First-principles data

gas-phase ion-pair formation e⁻ + CoCp(CO)(thf) → CoCp(CO)⁻ + THF⁺ + e⁻, thf: tetrahydrofuran by r²SCAN-D4//ωB97X-D3(BJ) (remark: not checked against measurements; a ground state's spin is unsure) -> thermochemical threshold at 0 K 8.32 eV
amorphous indium gallium zinc oxide with an atomic ratio of In:Ga:Zn = 3:2:1, O atom (bonded to 1 In and 3 Zn at 1.93 to 2.08 Å), defect-free, quenched sample 3 by HSE06 on r²SCAN geometries (remark: such values missed their lab check; a learned potential made the glass; the sign means little, as η is near 1) -> ¹⁷O NMR quadrupolar coupling parameter C_Q -2.58 MHz
oxidative attack of aqueous HO2⁻ on the Si–Ge bond of the SiF3–GeH3 cluster model of SiGe, 3 further explicit waters, etchant at 1 mol/L, an alternative to the lowest path found, multistep oxidation by ωB97M-V/C-PCM//B3LYP-D4 (remark: this method missed its lab check; rough, as a constrained structure stands in for a saddle; ωB97M-V's barriers for Ge and SiGe are far above those from measured etch rates) -> overall free-energy barrier ΔG‡ (25 °C, largest climb from the reactants or any earlier minimum) 61.1 kJ mol⁻¹
a single Zn adatom at a B step (with a triangular microfacet) of Ir(111) by DFT (PBEsol) -> energy at the lower step edge relative to the terrace -0.762 eV
IrSi [Pnma], MnP-type structure, axes b < a < c, in tension along [001], other stresses relaxed by DFT (r2SCAN) -> transverse strain ε⊥ orthogonal to [100] and the load under an applied tensile strain of 1% -0.9 %, transverse strain ε⊥ orthogonal to [100] and the load under an applied tensile strain of 2.5% -2.1 %, transverse strain ε⊥ orthogonal to [100] and the load under an applied tensile strain of 5% -4.0 %, transverse strain ε⊥ orthogonal to [100] and the load under an applied tensile strain of 7.5% -5.4 %, transverse strain ε⊥ orthogonal to [100] and the load under an applied tensile strain of 10% -6.8 %, transverse strain ε⊥ orthogonal to [100] and the load under an applied tensile strain of 12.5% -7.9 %
tetragonal dititanium nitride [P4_2/mnm, #136], cadmium interstitial migration by PBEsol on r²SCAN geometries (remark: not checked against measurements) -> diffusion barrier along [001] 0.33 eV, migration energy for three-dimensional diffusion 2.40 eV, highest saddle-point energy along the Cd diffusion path relative to bulk Cd 6.47 eV
amorphous In-Ga oxide (In:Ga = 1:5), O atom (bonded to 2 In and 1 Ga; 2.58 Å from the defect) at an O vacancy (charge 0; the missing O was bonded to 3 Ga; nearest metals Ga at 1.5 Å, Ga at 1.8 Å, Ga at 2.4 Å, Ga at 2.9 Å and In at 3.6 Å) by HSE06 on r²SCAN geometries (remark: such values missed their lab check; a learned potential made the glass) -> ¹⁷O NMR quadrupolar coupling parameter C_Q 4.24 MHz
free-standing (111) slab of polar orthorhombic (Pca21) ZrO2 with 6 cation layers, polar axis c, with 1 × (OH⁻ added on the positive face and H⁺ added on the negative face), doped with 1 Ge for Zr per 46 Å² cell, dopants in the outermost cation layer at the polarization's positive face by r²SCAN+rVV10 (remark: not checked against measurements; sensitive to the arrangement of H) -> doping-induced change in the vacuum level difference (positive polar surface minus negative polar surface) -0.29 eV